First-principles data

At the r2SCAN+rVV10 level, BN (P-6m2) shows a cell parameter a of 2.502 Å, a lattice constant c of 6.449 Å, a mass per unit volume of 2.357 g/cc, a mean nearest-neighbour (NN) spacing of 1.445 Å and an avg. distance from B to its 3 NNs of 1.445 Å. In experiments on BN (P-6m2), a = 2.504, c = 6.674 Å (α-BN, graphite type). In experiments on BN (cubic, F-43m), the density is 3.49 g/cm³ (polycrystal, compact pressed at 2440 C, no residual graphitic BN, water immersion).